Computed values

Crystal & Space group & Theory & Result \\
\hline
rhombohedral Ga3AlN2As2 & R3m & PET-OMat-S (machine-learned potential) & formation energy from the elements -0.17 eV/atom \\
tetragonal TiMo5Sb2 & P-4m2 & DFT (PBEsol) & elastic constant C33 392.6 GPa; elastic constant C44 97.51 GPa; Poisson's ratio (Hill) 0.292; polycrystalline longitudinal sound velocity 6.098 km s⁻¹; polycrystalline transverse sound velocity 3.304 km s⁻¹; ΘD (elastic) 434.0 K \\
trigonal Cd2Pb2SSe3 & P3m1 & DFT (r2SCAN) & harmonic mean of the directional hole effective masses 0.729 m_0 \\
trigonal TiPtSSe3 & P3m1 & DFT (LDA) & atomic volume 19.6 Å³ per atom \\
trigonal LiCdBiF6 & P3 & DFT (r2SCAN) & harmonic mean of the directional hole effective masses 1.675 m_0 \\
tetragonal CoNiCd2 & P4/mmm & DFT (PBEsol) & lowest optical phonon frequency at Γ (imaginary shown as negative) 56.21 cm⁻¹ \\
orthorhombic WP & - & DFT (LDA) & D(E) averaged from about 0.2 eV below to about 0.2 eV above EF 0.394 states/eV per atom \\
trigonal CaAl2Ge2O8 & P-3 & DFT (PBEsol) & lowest optical phonon frequency at Γ (imaginary shown as negative) 93.64 cm⁻¹; direction-averaged optical dielectric constant 2.897; average lattice thermal conductivity at room temperature 3.978 W m⁻¹ K⁻¹; κL perpendicular to c at room temperature 4.382 W m⁻¹ K⁻¹; c-axis phonon thermal conductivity κph at room temperature 3.170 W m⁻¹ K⁻¹; average lattice thermal conductivity of the isotopically pure crystal at room temperature 3.999 W m⁻¹ K⁻¹ \\